Q: What does DFT-HSE06 give for substitutional Hf on the Sc site in Sc2RhGa8 (Cmmm) (1 out of 6)?
A: The average DOS within approximately ±0.4 eV of the Fermi level is 0.262 states/eV per atom.

Q: What does r²SCAN+D3(BJ) give for Pt4S3Se3Te2 (P1)?
A: The average DOS within approximately ±0.4 eV of the Fermi level is 0.257 states/eV per atom.

Task: estimate the rMS-RPBEl result for substitutional Hf on the Mo site in TiTaMoRu (F-43m) (1 out of 8).
Answer: average DOS within approximately ±0.4 eV of the Fermi level 0.659 states/eV per atom

Task: estimate the DFT-r2SCAN result for FePt5 (P-62m).
Answer: average DOS within approximately ±0.4 eV of the Fermi level 0.858 states/eV per atom, spin polarisation of the electronic states near the Fermi level -20.55 % and largest local spin magnetic moment μ_spin 3.558 μB

Q: What does SCAN give for C15 ZrFe2?
A: The average DOS within approximately ±0.4 eV of the Fermi level is 0.632 states/eV per atom, the spin polarisation of the electronic states near the Fermi level is -10.60 % and the largest local spin magnetic moment μ_spin is 2.366 μB.
In experiments on it, the ordered moment is 1.56 μB (MgCu2 type, for Fe).

Q: What does DFT-HSE06 give for ScNi6Si6 (P6/mmm)?
A: The average DOS within approximately ±0.4 eV of the Fermi level is 0.300 states/eV per atom, the isotropic shear modulus μ (Hill approximation) is 89.00 GPa, the Young's modulus (Voigt–Reuss–Hill average) is 230.1 GPa, the C11 is 263.2 GPa, the C12 is 134.4 GPa and the C13 is 110.8 GPa.

Q: What does DFT-HSE06 give for YScAsSe (R3m)?
A: The average DOS within approximately ±0.4 eV of the Fermi level is 0.410 states/eV per atom.

Q: What does DFT-PBEsol give for Fe3Al (Immm)?
A: The average DOS within approximately ±0.4 eV of the Fermi level is 1.052 states/eV per atom, the isotropic shear modulus μ (Hill approximation) is 85.85 GPa, the Young's modulus (Voigt–Reuss–Hill average) is 223.2 GPa, the largest local spin magnetic moment μ_spin is 2.351 μB, the VRH Poisson's ratio is 0.300 and the aggregate compressional wave velocity VP is 6.495 km/s.
Experiment gives Fe3Al (D03, Fm-3m) a Young's modulus of 141 GPa (298 K). Experiment gives Fe3Al (DO3, Fm-3m) an ordered moment of 2.16 μB (for Fe, 298 K, Fe_II site (8 Fe neighbours), spin moment, neutron diffraction).

Task: estimate the DFT-PBEsol result for substitutional Ba on the Sr site (site 3 of 3) in Sr7Bi3O2 (I4/mmm) (1 out of 14).
Answer: average DOS within approximately ±0.4 eV of the Fermi level 0.433 states/eV per atom

Q: What does DFT-r2SCAN give for In5CP2N2 (C2/m)?
A: The average DOS within approximately ±0.4 eV of the Fermi level is 0.412 states/eV per atom.

Task: estimate the DFT-PBEsol result for Fe2Co5PtNi4 (P-1).
Answer: average DOS within approximately ±0.4 eV of the Fermi level 1.083 states/eV per atom, spin polarisation of the electronic states near the Fermi level -51.59 %, largest local spin magnetic moment μ_spin 2.636 μB and enthalpy of mixing ΔH_mix from the P-1 end members FePt3Ni2 and FeCo3Ni2 -2.745 meV per atom

Task: estimate the DFT (LDA) result for CaAuCuGe2 (I-4m2).
Answer: average DOS within approximately ±0.4 eV of the Fermi level 0.324 states/eV per atom

Q: What does rev-vdW-DF2 give for BaAg2BSe4 (I-42m)?
A: The average DOS within approximately ±0.4 eV of the Fermi level is 0.346 states/eV per atom.

Task: estimate the DFT-HSE06 result for a neutral vacancy on the Mg sublattice in MgGa3 (Pm-3m) (32 atoms per supercell) (remark: doubtful).
Answer: average DOS within approximately ±0.4 eV of the Fermi level 0.346 states/eV per atom

Q: What does BEEF-vdW give for a neutral vacancy on the Si sublattice (site 3 of 3) in Co2Ni2Si3Ge5 (Cm) (36 atoms per supercell)?
A: The average DOS within approximately ±0.4 eV of the Fermi level is 0.349 states/eV per atom.

Q: What does OFR2 give for Br substituting for B in V3B2 (P4/mbm) (1 in 12)?
A: The average DOS within approximately ±0.4 eV of the Fermi level is 0.393 states/eV per atom.